First-principles data

Within r²SCAN, TaNbAsN (Cm) is found to have a density of 10.74 g/cm³, an average nearest-neighbor distance of 2.351 Å, a cell parameter a of 11.40 Å, a lattice constant b of 3.117 Å, a c of 6.558 Å and a β (conventional cell) of 105.6 degrees.

Within r2SCAN+D3(BJ), trigonal HfS2Se4Sn2 (P3m1, #156) is found to have a density of 5.905 g/cm³, an average nearest-neighbor distance of 2.637 Å, a cell parameter a of 3.748 Å, a c of 18.40 Å and a ⟨d_NN⟩ (Sn site, 6-fold coordination) of 2.667 Å.

FeAg7 (I4/mmm) was studied in PBEsol, where its density equals 10.41 g/cm³, its average nearest-neighbor distance equals 2.834 Å, its cell parameter a equals 5.696 Å, its c equals 7.976 Å and its ⟨d_NN⟩ (Fe site, 12-fold coordination) equals 2.839 Å.

trigonal magnesium cerium ruthenium phosphide MgCeRu2P2 (P-3m1, #164) was studied in r²SCAN, where its density equals 7.243 g/cm³, its average nearest-neighbor distance equals 2.546 Å, its cell parameter a equals 4.136 Å, its c equals 6.633 Å and its ⟨d_NN⟩ (Ru site, 3-fold coordination) equals 2.440 Å.